Relaxed structures from a DFT study of these cases, among others:
- the reaction H(surface) + HF(g) → F(surface) + H2(g) on 4H-SiC(0001), with one H on each top Si atom, after replacing 1.0 H per nm² by F
- the reaction H(surface) + 1/2 F2(g) → F(surface) + 1/2 H2(g) on 4H-SiC(0001), with one H on each top Si atom, after replacing 1.0 H per nm² by F
- the removal of one surface atom as SiF(g) on 4H-SiC(0001), with one H on each top Si atom, after replacing 1.0 H per nm² by F
- the removal of one surface atom as SiH(g) on 4H-SiC(0001), with one H on each top Si atom
- the reaction H(surface) + HF(g) → F(surface) + H2(g) on 4H-SiC(0001), with one H on each top Si atom, after replacing 3.1 H per nm² by F
- the reaction H(surface) + 1/2 F2(g) → F(surface) + 1/2 H2(g) on 4H-SiC(0001), with one H on each top Si atom, after replacing 3.1 H per nm² by F
- the removal of one surface atom as SiF(g) on 4H-SiC(0001), with one H on each top Si atom, after replacing 3.1 H per nm² by F
- the reaction H(surface) + HF(g) → F(surface) + H2(g) on 4H-SiC(0001), with one H on each top Si atom, after replacing 6.1 H per nm² by F

They can include metastable forms and reference structures, such as a clean host or a free molecule. Learned potentials proposed many of the starting structures, and made any amorphous part.

The surface at one coverage (C48FH23Si48), relaxed in r2SCAN+rVV10 with the first 36 atoms held:
120
Lattice="10.6518 0 0 -5.3259 9.2248 0 0 0 30" pbc="T T F"
H 0 0 2
H 5.326 0 2
H 2.663 1.537 2
H 7.989 1.537 2
H 0 3.075 2
H 5.326 3.075 2
H -2.663 4.612 2
H 2.663 4.612 2
H 0 6.15 2
H 5.326 6.15 2
H -2.663 7.687 2
H 2.663 7.687 2
C 0 0 3.098
C 5.326 0 3.098
C 2.663 1.537 3.098
C 7.989 1.537 3.098
C 0 3.075 3.098
C 5.326 3.075 3.098
C -2.663 4.612 3.098
C 2.663 4.612 3.098
C 0 6.15 3.098
C 5.326 6.15 3.098
C -2.663 7.687 3.098
C 2.663 7.687 3.098
Si 3.551 0 3.729
Si 8.877 0 3.729
Si 0.888 1.537 3.729
Si 6.214 1.537 3.729
Si -1.775 3.075 3.729
Si 3.551 3.075 3.729
Si 0.888 4.612 3.729
Si 6.213 4.612 3.729
Si -1.775 6.15 3.729
Si 3.551 6.15 3.729
Si -4.438 7.687 3.729
Si 0.888 7.687 3.729
C 3.551 0 5.616
C 8.877 0 5.616
C 0.888 1.537 5.616
C 6.213 1.537 5.616
C -1.775 3.075 5.616
C 3.551 3.075 5.616
C 0.888 4.612 5.617
C 6.214 4.612 5.616
C -1.775 6.15 5.617
C 3.551 6.15 5.616
C -4.438 7.687 5.616
C 0.888 7.687 5.617
Si 0 0 6.245
Si 5.326 0 6.245
Si 2.663 1.538 6.245
Si 7.989 1.537 6.245
Si 0 3.075 6.245
Si 5.326 3.075 6.245
Si -2.663 4.612 6.245
Si 2.663 4.612 6.245
Si 0 6.15 6.245
Si 5.326 6.15 6.245
Si -2.663 7.687 6.245
Si 2.663 7.687 6.245
C 0 0 8.128
C 5.326 0 8.128
C 2.663 1.538 8.128
C 7.989 1.537 8.128
C 0 3.074 8.128
C 5.326 3.075 8.128
C -2.663 4.612 8.128
C 2.663 4.612 8.128
C 0 6.149 8.13
C 5.326 6.149 8.128
C -2.663 7.687 8.128
C 2.663 7.687 8.128
Si 1.775 0 8.763
Si 7.101 0 8.764
Si -0.888 1.537 8.763
Si 4.438 1.538 8.763
Si 1.775 3.075 8.764
Si 7.101 3.074 8.763
Si -0.889 4.61 8.762
Si 4.439 4.612 8.763
Si -3.551 6.149 8.764
Si 1.778 6.149 8.762
Si -0.889 7.689 8.762
Si 4.439 7.687 8.763
C 1.776 -0.001 10.654
C 7.102 0 10.655
C -0.888 1.537 10.654
C 4.438 1.536 10.654
C 1.776 3.074 10.655
C 7.102 3.074 10.654
C -0.886 4.614 10.658
C 4.438 4.612 10.654
C -3.551 6.149 10.655
C 1.773 6.149 10.658
C -0.886 7.684 10.658
C 4.438 7.686 10.654
Si 0 6.149 11.233
Si 0 -0.001 11.271
Si 5.328 0.002 11.276
Si 2.663 1.536 11.272
Si 7.989 1.537 11.272
Si 0.002 3.072 11.276
Si 5.326 3.074 11.272
Si 2.664 4.609 11.275
Si 7.986 4.612 11.275
Si 5.325 6.149 11.272
Si -2.666 7.686 11.275
Si 2.664 7.689 11.275
H 0 -0.001 12.761
H 5.326 0.011 12.763
H 2.664 1.536 12.762
H 7.99 1.538 12.762
H 0 3.063 12.763
H 5.326 3.074 12.761
H 2.673 4.606 12.763
H 7.979 4.606 12.763
F 0 6.149 12.837
H 5.325 6.149 12.762
H -2.673 7.693 12.763
H 2.673 7.692 12.763

The surface at one coverage (C48F3H21Si48), relaxed in r2SCAN+rVV10 with the first 36 atoms held:
120
Lattice="10.6518 0 0 -5.3259 9.2248 0 0 0 30" pbc="T T F"
H 0 0 2
H 5.326 0 2
H 2.663 1.537 2
H 7.989 1.537 2
H 0 3.075 2
H 5.326 3.075 2
H -2.663 4.612 2
H 2.663 4.612 2
H 0 6.15 2
H 5.326 6.15 2
H -2.663 7.687 2
H 2.663 7.687 2
C 0 0 3.098
C 5.326 0 3.098
C 2.663 1.537 3.098
C 7.989 1.537 3.098
C 0 3.075 3.098
C 5.326 3.075 3.098
C -2.663 4.612 3.098
C 2.663 4.612 3.098
C 0 6.15 3.098
C 5.326 6.15 3.098
C -2.663 7.687 3.098
C 2.663 7.687 3.098
Si 3.551 0 3.729
Si 8.877 0 3.729
Si 0.888 1.537 3.729
Si 6.214 1.537 3.729
Si -1.775 3.075 3.729
Si 3.551 3.075 3.729
Si 0.888 4.612 3.729
Si 6.213 4.612 3.729
Si -1.775 6.15 3.729
Si 3.551 6.15 3.729
Si -4.438 7.687 3.729
Si 0.888 7.687 3.729
C 3.551 0 5.616
C 8.877 0 5.617
C 0.888 1.537 5.617
C 6.214 1.537 5.617
C -1.775 3.075 5.616
C 3.551 3.075 5.617
C 0.888 4.612 5.617
C 6.214 4.612 5.617
C -1.775 6.15 5.617
C 3.551 6.15 5.616
C -4.438 7.687 5.617
C 0.888 7.687 5.617
Si 0 0 6.245
Si 5.326 0 6.245
Si 2.663 1.537 6.245
Si 7.989 1.537 6.245
Si 0 3.075 6.245
Si 5.326 3.075 6.245
Si -2.663 4.612 6.245
Si 2.663 4.612 6.245
Si 0 6.15 6.245
Si 5.326 6.15 6.245
Si -2.663 7.687 6.245
Si 2.663 7.687 6.245
C 0 0 8.129
C 5.326 0 8.128
C 2.663 1.537 8.128
C 7.989 1.537 8.128
C 0 3.075 8.128
C 5.326 3.075 8.129
C -2.663 4.612 8.128
C 2.663 4.612 8.128
C 0 6.149 8.129
C 5.326 6.149 8.128
C -2.663 7.687 8.128
C 2.663 7.687 8.128
Si 1.777 0 8.762
Si 7.101 0 8.766
Si -0.889 1.539 8.762
Si 4.437 1.536 8.762
Si 1.775 3.075 8.766
Si 7.103 3.075 8.762
Si -0.889 4.611 8.762
Si 4.437 4.613 8.762
Si -3.551 6.149 8.766
Si 1.777 6.149 8.762
Si -0.889 7.688 8.762
Si 4.437 7.685 8.762
C 1.773 -0.001 10.655
C 7.101 -0.001 10.656
C -0.887 1.535 10.655
C 4.439 1.538 10.655
C 1.775 3.074 10.656
C 7.099 3.074 10.655
C -0.887 4.613 10.655
C 4.439 4.61 10.655
C -3.551 6.149 10.656
C 1.773 6.149 10.655
C -0.887 7.685 10.655
C 4.439 7.688 10.655
Si 0 -0.001 11.233
Si 5.326 3.074 11.233
Si 0 6.149 11.233
Si 5.328 -0.001 11.28
Si 2.662 1.539 11.28
Si 7.988 1.535 11.28
Si 0.002 3.074 11.28
Si -2.664 4.614 11.28
Si 2.662 4.61 11.28
Si 5.328 6.149 11.28
Si -2.664 7.684 11.28
Si 2.662 7.689 11.28
H 5.323 -0.001 12.766
H 2.664 1.535 12.766
H 7.99 1.539 12.766
H -0.003 3.074 12.766
F 5.326 3.074 12.834
H -2.662 4.609 12.766
H 2.664 4.614 12.766
F 0 6.149 12.834
H 5.324 6.149 12.766
H -2.662 7.689 12.766
H 2.664 7.684 12.766
F -5.326 9.224 12.834

The surface at one coverage (C48F3H21Si48), relaxed in r2SCAN+rVV10 with the first 36 atoms held:
120
Lattice="10.6518 0 0 -5.3259 9.2248 0 0 0 30" pbc="T T F"
H 0 0 2
H 5.326 0 2
H 2.663 1.537 2
H 7.989 1.537 2
H 0 3.075 2
H 5.326 3.075 2
H -2.663 4.612 2
H 2.663 4.612 2
H 0 6.15 2
H 5.326 6.15 2
H -2.663 7.687 2
H 2.663 7.687 2
C 0 0 3.098
C 5.326 0 3.098
C 2.663 1.537 3.098
C 7.989 1.537 3.098
C 0 3.075 3.098
C 5.326 3.075 3.098
C -2.663 4.612 3.098
C 2.663 4.612 3.098
C 0 6.15 3.098
C 5.326 6.15 3.098
C -2.663 7.687 3.098
C 2.663 7.687 3.098
Si 3.551 0 3.729
Si 8.877 0 3.729
Si 0.888 1.537 3.729
Si 6.214 1.537 3.729
Si -1.775 3.075 3.729
Si 3.551 3.075 3.729
Si 0.888 4.612 3.729
Si 6.213 4.612 3.729
Si -1.775 6.15 3.729
Si 3.551 6.15 3.729
Si -4.438 7.687 3.729
Si 0.888 7.687 3.729
C 3.551 0 5.617
C 8.877 0 5.617
C 0.888 1.538 5.617
C 6.214 1.537 5.617
C -1.775 3.075 5.617
C 3.551 3.075 5.616
C 0.888 4.612 5.616
C 6.213 4.612 5.617
C -1.775 6.15 5.617
C 3.551 6.15 5.616
C -4.438 7.687 5.617
C 0.888 7.687 5.617
Si 0 0 6.245
Si 5.326 0 6.245
Si 2.663 1.538 6.245
Si 7.989 1.537 6.245
Si 0 3.075 6.245
Si 5.326 3.075 6.245
Si -2.663 4.612 6.245
Si 2.663 4.612 6.245
Si 0 6.149 6.245
Si 5.326 6.15 6.245
Si -2.663 7.687 6.245
Si 2.663 7.687 6.245
C 0 0 8.129
C 5.326 0 8.129
C 2.663 1.538 8.129
C 7.989 1.537 8.129
C 0 3.075 8.129
C 5.326 3.075 8.129
C -2.663 4.612 8.129
C 2.663 4.612 8.127
C 0 6.149 8.129
C 5.326 6.15 8.129
C -2.663 7.687 8.13
C 2.663 7.687 8.129
Si 1.777 0 8.764
Si 7.103 -0.001 8.764
Si -0.888 1.539 8.764
Si 4.438 1.539 8.763
Si 1.776 3.076 8.765
Si 7.1 3.074 8.764
Si -0.886 4.612 8.763
Si 4.438 4.612 8.765
Si 1.776 6.149 8.765
Si -3.552 6.151 8.764
Si -0.888 7.685 8.764
Si 4.438 7.686 8.763
C 1.772 -0.001 10.658
C 7.098 0 10.658
C -0.886 1.534 10.658
C 4.44 1.535 10.656
C 1.776 3.075 10.654
C 7.104 3.078 10.658
C -0.891 4.612 10.656
C 4.438 4.612 10.654
C -3.548 6.147 10.658
C 1.776 6.149 10.654
C -0.886 7.691 10.658
C 4.44 7.69 10.656
Si 0 -0.001 11.236
Si 5.326 0.001 11.236
Si -2.662 4.612 11.236
Si 2.661 1.54 11.281
Si 7.989 1.537 11.285
Si 0.003 3.074 11.281
Si 5.325 3.077 11.28
Si 2.663 4.612 11.275
Si 5.325 6.147 11.281
Si 0.003 6.15 11.28
Si -2.663 7.687 11.285
Si 2.662 7.685 11.28
F 5.325 0.001 12.838
H 2.663 1.548 12.766
H 7.989 1.537 12.769
H 0.009 3.081 12.766
H 5.316 3.08 12.766
F -2.662 4.612 12.838
H 2.663 4.612 12.763
H 0.009 6.144 12.766
H 5.316 6.145 12.766
H -2.663 7.687 12.769
H 2.664 7.676 12.766
F 5.325 9.223 12.838

The surface at one coverage (C48F6H18Si48), relaxed in r2SCAN+rVV10 with the first 36 atoms held:
120
Lattice="10.6518 0 0 -5.3259 9.2248 0 0 0 30" pbc="T T F"
H 0 0 2
H 5.326 0 2
H 2.663 1.537 2
H 7.989 1.537 2
H 0 3.075 2
H 5.326 3.075 2
H -2.663 4.612 2
H 2.663 4.612 2
H 0 6.15 2
H 5.326 6.15 2
H -2.663 7.687 2
H 2.663 7.687 2
C 0 0 3.098
C 5.326 0 3.098
C 2.663 1.537 3.098
C 7.989 1.537 3.098
C 0 3.075 3.098
C 5.326 3.075 3.098
C -2.663 4.612 3.098
C 2.663 4.612 3.098
C 0 6.15 3.098
C 5.326 6.15 3.098
C -2.663 7.687 3.098
C 2.663 7.687 3.098
Si 3.551 0 3.729
Si 8.877 0 3.729
Si 0.888 1.537 3.729
Si 6.214 1.537 3.729
Si -1.775 3.075 3.729
Si 3.551 3.075 3.729
Si 0.888 4.612 3.729
Si 6.213 4.612 3.729
Si -1.775 6.15 3.729
Si 3.551 6.15 3.729
Si -4.438 7.687 3.729
Si 0.888 7.687 3.729
C 3.551 0 5.616
C 8.877 0 5.616
C 0.888 1.537 5.616
C 6.214 1.537 5.616
C -1.775 3.075 5.616
C 3.551 3.075 5.616
C 0.888 4.612 5.616
C 6.214 4.612 5.616
C -1.775 6.149 5.616
C 3.551 6.15 5.616
C -4.438 7.687 5.616
C 0.888 7.687 5.616
Si 0 0 6.245
Si 5.326 0 6.245
Si 2.663 1.537 6.245
Si 7.989 1.537 6.245
Si 0 3.075 6.245
Si 5.326 3.075 6.245
Si -2.663 4.612 6.245
Si 2.663 4.612 6.245
Si 0 6.15 6.245
Si 5.326 6.15 6.245
Si -2.663 7.687 6.245
Si 2.663 7.687 6.245
C 0 -0.001 8.128
C 5.326 -0.001 8.129
C 2.663 1.537 8.128
C 7.989 1.537 8.129
C 0 3.074 8.129
C 5.326 3.074 8.128
C -2.663 4.612 8.128
C 2.663 4.612 8.129
C 0 6.149 8.128
C 5.326 6.149 8.129
C -2.663 7.687 8.129
C 2.663 7.687 8.128
Si 1.774 0.001 8.767
Si -0.887 1.535 8.762
Si 4.437 1.539 8.767
Si 1.776 3.073 8.762
Si 7.1 3.076 8.767
Si -0.889 4.614 8.767
Si 4.439 4.61 8.762
Si -3.55 6.148 8.762
Si 1.774 6.151 8.767
Si -0.887 7.685 8.762
Si 4.437 7.688 8.767
Si 1.776 9.223 8.762
C 7.1 0.001 10.656
C -0.888 1.538 10.656
C 4.439 1.535 10.657
C 1.774 3.076 10.656
C 7.102 3.072 10.657
C -0.887 4.61 10.657
C 4.437 4.613 10.656
C 1.776 6.147 10.657
C -3.551 6.15 10.656
C -0.889 7.688 10.656
C 4.439 7.685 10.657
C -3.55 9.222 10.657
Si 5.325 0.001 11.241
Si 7.988 1.538 11.241
Si -0.001 3.076 11.241
Si 2.662 4.613 11.241
Si 5.325 6.151 11.241
Si -2.664 7.688 11.241
Si 2.664 1.534 11.291
Si 5.327 3.072 11.291
Si -2.662 4.609 11.291
Si 0.001 6.147 11.291
Si 2.664 7.684 11.291
Si -5.325 9.222 11.291
H -0.002 0.001 12.772
H 2.661 1.539 12.772
F 7.991 1.532 12.836
F 0.002 3.07 12.836
H 5.324 3.076 12.772
H -2.664 4.614 12.772
F 2.665 4.607 12.836
F 5.328 6.145 12.836
H -0.002 6.151 12.772
F -2.661 7.682 12.836
H 2.662 7.688 12.772
F 0.002 9.22 12.836

The surface at one coverage (C48F6H18Si48), relaxed in r2SCAN+rVV10 with the first 36 atoms held:
120
Lattice="10.6518 0 0 -5.3259 9.2248 0 0 0 30" pbc="T T F"
H 0 0 2
H 5.326 0 2
H 2.663 1.537 2
H 7.989 1.537 2
H 0 3.075 2
H 5.326 3.075 2
H -2.663 4.612 2
H 2.663 4.612 2
H 0 6.15 2
H 5.326 6.15 2
H -2.663 7.687 2
H 2.663 7.687 2
C 0 0 3.098
C 5.326 0 3.098
C 2.663 1.537 3.098
C 7.989 1.537 3.098
C 0 3.075 3.098
C 5.326 3.075 3.098
C -2.663 4.612 3.098
C 2.663 4.612 3.098
C 0 6.15 3.098
C 5.326 6.15 3.098
C -2.663 7.687 3.098
C 2.663 7.687 3.098
Si 3.551 0 3.729
Si 8.877 0 3.729
Si 0.888 1.537 3.729
Si 6.214 1.537 3.729
Si -1.775 3.075 3.729
Si 3.551 3.075 3.729
Si 0.888 4.612 3.729
Si 6.213 4.612 3.729
Si -1.775 6.15 3.729
Si 3.551 6.15 3.729
Si -4.438 7.687 3.729
Si 0.888 7.687 3.729
C 3.551 0 5.617
C 8.877 0 5.617
C 0.888 1.537 5.617
C 6.214 1.537 5.617
C -1.775 3.075 5.617
C 3.551 3.075 5.617
C 0.888 4.612 5.617
C 6.214 4.612 5.617
C -1.775 6.15 5.617
C 3.551 6.15 5.617
C -4.438 7.687 5.617
C 0.888 7.687 5.617
Si 0 0 6.245
Si 5.326 0 6.245
Si 2.663 1.537 6.245
Si 7.989 1.537 6.245
Si 0 3.075 6.245
Si 5.326 3.075 6.245
Si -2.663 4.612 6.245
Si 2.663 4.612 6.245
Si 0 6.149 6.245
Si 5.326 6.15 6.245
Si -2.663 7.687 6.245
Si 2.663 7.687 6.245
C 0 0 8.129
C 5.326 0 8.129
C 2.664 1.537 8.128
C 7.989 1.537 8.13
C 0 3.075 8.129
C 5.326 3.075 8.129
C -2.663 4.613 8.129
C 2.663 4.612 8.128
C 0 6.149 8.128
C 5.326 6.15 8.128
C -2.663 7.687 8.128
C 2.663 7.687 8.129
Si 1.778 0 8.765
Si 7.102 0.001 8.764
Si -0.889 1.537 8.764
Si 4.437 1.537 8.762
Si 1.778 3.075 8.765
Si 7.102 3.074 8.764
Si -0.887 4.614 8.762
Si 4.437 4.614 8.765
Si 1.774 6.148 8.765
Si -3.552 6.152 8.765
Si -0.889 7.685 8.765
Si 4.439 7.686 8.762
C 1.772 -0.001 10.655
C -0.885 1.537 10.66
C 4.442 1.537 10.656
C 1.772 3.076 10.655
C 7.1 3.077 10.66
C -0.889 4.609 10.656
C 4.439 4.609 10.655
C -3.548 6.148 10.655
C 1.778 6.152 10.655
C -0.887 7.69 10.655
C 4.437 7.69 10.656
C 1.774 9.223 10.66
Si 0.002 0 11.242
Si 0.002 3.075 11.242
Si 5.325 3.077 11.242
Si -2.664 4.614 11.242
Si 2.662 7.685 11.242
Si -0.001 9.223 11.242
Si 2.66 1.537 11.289
Si 7.989 1.537 11.298
Si 2.663 4.612 11.288
Si 5.327 6.147 11.289
Si 0.002 6.152 11.289
Si -2.663 7.687 11.288
H 2.665 1.537 12.77
H 7.989 1.537 12.777
F 0.01 3.084 12.837
F 5.313 3.079 12.837
F -2.66 4.625 12.837
H 2.663 4.612 12.77
H -0.001 6.148 12.77
H 5.325 6.151 12.77
H -2.663 7.687 12.77
F 2.666 7.674 12.837
F -5.316 9.216 12.837
F -0.013 9.221 12.838

The surface at one coverage (C48F9H15Si48), relaxed in r2SCAN+rVV10 with the first 36 atoms held:
120
Lattice="10.6518 0 0 -5.3259 9.2248 0 0 0 30" pbc="T T F"
H 0 0 2
H 5.326 0 2
H 2.663 1.537 2
H 7.989 1.537 2
H 0 3.075 2
H 5.326 3.075 2
H -2.663 4.612 2
H 2.663 4.612 2
H 0 6.15 2
H 5.326 6.15 2
H -2.663 7.687 2
H 2.663 7.687 2
C 0 0 3.098
C 5.326 0 3.098
C 2.663 1.537 3.098
C 7.989 1.537 3.098
C 0 3.075 3.098
C 5.326 3.075 3.098
C -2.663 4.612 3.098
C 2.663 4.612 3.098
C 0 6.15 3.098
C 5.326 6.15 3.098
C -2.663 7.687 3.098
C 2.663 7.687 3.098
Si 3.551 0 3.729
Si 8.877 0 3.729
Si 0.888 1.537 3.729
Si 6.214 1.537 3.729
Si -1.775 3.075 3.729
Si 3.551 3.075 3.729
Si 0.888 4.612 3.729
Si 6.213 4.612 3.729
Si -1.775 6.15 3.729
Si 3.551 6.15 3.729
Si -4.438 7.687 3.729
Si 0.888 7.687 3.729
C 3.551 0 5.616
C 8.877 0 5.616
C 0.888 1.537 5.616
C 6.214 1.537 5.616
C -1.775 3.075 5.616
C 3.551 3.075 5.616
C 0.888 4.612 5.616
C 6.214 4.612 5.616
C -1.775 6.15 5.616
C 3.551 6.15 5.616
C -4.438 7.687 5.616
C 0.888 7.687 5.616
Si 0 0 6.246
Si 5.326 0 6.246
Si 2.663 1.537 6.246
Si 7.989 1.537 6.246
Si 0 3.075 6.246
Si 5.326 3.074 6.246
Si -2.663 4.612 6.246
Si 2.663 4.612 6.246
Si 0 6.15 6.246
Si 5.326 6.15 6.246
Si -2.663 7.687 6.246
Si 2.663 7.687 6.246
C 0 0 8.129
C 5.326 -0.001 8.13
C 2.663 1.537 8.129
C 7.989 1.537 8.129
C 0 3.075 8.13
C 5.326 3.074 8.129
C -2.663 4.612 8.13
C 2.663 4.612 8.129
C 0 6.149 8.13
C 5.326 6.149 8.13
C -2.663 7.687 8.13
C 2.663 7.687 8.129
Si 1.774 0.001 8.761
Si 7.101 0 8.761
Si -0.887 1.537 8.761
Si 4.439 1.537 8.761
Si 1.775 3.074 8.761
Si 7.1 3.073 8.761
Si -0.888 4.612 8.758
Si 4.438 4.612 8.761
Si -3.551 6.149 8.758
Si 1.777 6.149 8.761
Si -0.888 7.687 8.758
Si 4.438 7.686 8.761
C 4.433 1.536 10.648
C 9.759 1.538 10.648
C 1.777 3.079 10.648
C 7.103 3.078 10.649
C 4.441 4.608 10.648
C 1.771 6.149 10.649
C 4.441 7.691 10.648
C -3.549 9.22 10.649
C 1.777 9.219 10.648
C -0.888 4.612 10.653
C -3.551 6.149 10.653
C -0.888 7.687 10.653
Si 3.548 0.001 11.244
Si 8.876 -0.001 11.24
Si 3.55 3.074 11.24
Si 8.874 3.072 11.244
Si 0.89 4.612 11.244
Si 6.213 4.609 11.244
Si -4.439 7.689 11.244
Si 0.89 7.686 11.244
Si 0.887 1.538 11.291
Si 6.213 1.536 11.291
Si -1.776 6.149 11.251
Si 3.552 6.149 11.291
F 3.552 0.015 12.832
F 8.876 -0.001 12.83
H 0.886 1.538 12.768
H 6.212 1.535 12.768
F 3.55 3.074 12.83
F 8.878 3.059 12.832
F 0.9 4.602 12.832
F 6.199 4.605 12.832
F -1.776 6.149 12.835
H 3.552 6.149 12.768
F 0.9 7.696 12.832
F 6.199 7.693 12.832

The surface at one coverage (C48F12H12Si48), relaxed in r2SCAN+rVV10 with the first 36 atoms held:
120
Lattice="10.6518 0 0 -5.3259 9.2248 0 0 0 30" pbc="T T F"
H 0 0 2
H 5.326 0 2
H 2.663 1.537 2
H 7.989 1.537 2
H 0 3.075 2
H 5.326 3.075 2
H -2.663 4.612 2
H 2.663 4.612 2
H 0 6.15 2
H 5.326 6.15 2
H -2.663 7.687 2
H 2.663 7.687 2
C 0 0 3.098
C 5.326 0 3.098
C 2.663 1.537 3.098
C 7.989 1.537 3.098
C 0 3.075 3.098
C 5.326 3.075 3.098
C -2.663 4.612 3.098
C 2.663 4.612 3.098
C 0 6.15 3.098
C 5.326 6.15 3.098
C -2.663 7.687 3.098
C 2.663 7.687 3.098
Si 3.551 0 3.729
Si 8.877 0 3.729
Si 0.888 1.537 3.729
Si 6.214 1.537 3.729
Si -1.775 3.075 3.729
Si 3.551 3.075 3.729
Si 0.888 4.612 3.729
Si 6.213 4.612 3.729
Si -1.775 6.15 3.729
Si 3.551 6.15 3.729
Si -4.438 7.687 3.729
Si 0.888 7.687 3.729
C 3.551 0 5.616
C 8.877 0 5.616
C 0.888 1.537 5.616
C 6.214 1.537 5.616
C -1.775 3.075 5.616
C 3.551 3.075 5.616
C 0.888 4.612 5.616
C 6.214 4.612 5.616
C -1.775 6.15 5.616
C 3.551 6.15 5.616
C -4.438 7.687 5.616
C 0.888 7.687 5.616
Si 0 0 6.246
Si 5.326 0 6.246
Si 2.663 1.537 6.246
Si 7.989 1.537 6.246
Si 0 3.075 6.246
Si 5.326 3.075 6.246
Si -2.663 4.612 6.246
Si 2.663 4.612 6.246
Si 0 6.15 6.246
Si 5.326 6.15 6.246
Si -2.663 7.687 6.246
Si 2.663 7.687 6.246
C 0 0 8.13
C 5.326 0 8.13
C 2.663 1.537 8.13
C 7.989 1.537 8.13
C 0 3.075 8.13
C 5.326 3.075 8.13
C -2.663 4.612 8.13
C 2.663 4.612 8.13
C 0 6.149 8.13
C 5.326 6.149 8.13
C -2.663 7.687 8.13
C 2.663 7.687 8.13
Si 1.775 0 8.761
Si 7.101 0 8.761
Si -0.888 1.537 8.761
Si 4.438 1.537 8.761
Si 1.775 3.075 8.761
Si 7.101 3.075 8.761
Si -0.888 4.612 8.761
Si 4.438 4.612 8.761
Si -3.551 6.149 8.761
Si 1.775 6.149 8.761
Si -0.888 7.687 8.761
Si 4.438 7.687 8.761
C 1.775 -0.001 10.652
C 7.101 -0.001 10.652
C -0.888 1.537 10.652
C 4.438 1.537 10.652
C 1.775 3.074 10.652
C 7.101 3.074 10.652
C -0.888 4.612 10.652
C 4.438 4.612 10.652
C -3.551 6.149 10.652
C 1.775 6.149 10.652
C -0.888 7.687 10.652
C 4.438 7.687 10.652
Si 3.55 -0.001 11.254
Si 8.876 -0.001 11.254
Si 0.887 1.537 11.254
Si 6.213 1.537 11.254
Si -1.776 3.074 11.254
Si 3.55 3.074 11.254
Si 0.887 4.612 11.254
Si 6.213 4.612 11.254
Si -1.776 6.149 11.254
Si 3.55 6.149 11.254
Si -4.439 7.687 11.254
Si 0.887 7.687 11.254
F 3.55 -0.001 12.835
F 8.876 -0.001 12.835
F 0.887 1.537 12.835
F 6.213 1.537 12.835
F -1.776 3.074 12.835
F 3.55 3.074 12.835
F 0.887 4.612 12.835
F 6.213 4.612 12.835
F -1.776 6.149 12.835
F 3.55 6.149 12.835
F -4.439 7.687 12.835
F 0.887 7.687 12.835
